Simulation summary

Crystal & Space group & Case & Functional & Energy of formation [eV per atom] \\
\hline
IrRhZnGa & F-43m & - & r2SCAN+SOC & -0.53 \\
BiSb3Te6 & Pm, No. 6 & 2D sheet, layer number N = 1 & PET-OMat-S+D3(BJ) (machine-learned potential) & -0.07 \\
intermetallic Hf4FePt & P4/mcc, No. 124 & - & PET-OMat-S (machine-learned potential) & -0.49 \\
intermetallic Ta8Ir & I4/mmm, No. 139 & - & r2SCAN meta-GGA & -0.21 \\